Computed values

According to HSE06 on r²SCAN geometries, a Ga atom (bonded to 4 O at 1.82 to 1.89 Å) in low-density amorphous InGaZnO₄ (5.24 g/cm³) (no defects, quench #5) (remark: such values missed their lab check; a learned potential made the glass) has a quadrupole coupling C_Q of ⁷¹Ga of 11.2 MHz.